{"formula": "a-SiO2 with OH:Si = 1:6 (Si36O75H6 cell)", "case": "reaction Si-O + HBr → Si-Br + H-O of one molecule with one Si-O bond, one site picked for a low-lying product, d(Si–O) = 1.61 Å, ∠Si–O–Si = 141°, attacked Si bound to 4 O, leaving O to 2 Si", "xc": "r²SCAN on r²SCAN+rVV10 geometries", "remark": "not checked against measurements; the glass is a bond-switching model", "initial-state energy (molecule next to the bond) referenced to the free gas and the bare glass [eV]": 0.17}